Simulation summary

| crystal | space group | theory | electron effective mass [m0] |
|---|---|---|---|
| orthorhombic Al₃InO₄ | No. 38 | rSCAN | 0.94 |
| trigonal CsK₂Br₃ | No. 164 | DFT (PBEsol) | 0.37 |
| orthorhombic CdCl₂ | No. 43 | optPBE-vdW | 0.46 |
| Mg4In2AsPN8 | Pm | MS-B86bl | 0.23 |